With r2SCAN+rVV10, we obtain for Tl3YPu2Te6 (C2/m) an enthalpy of formation of -1.11 eV per atom.

With HSE06, we obtain for Pb2O2H2BrCl (Cm, monoclinic) a calculated energy gap of 3.59 eV.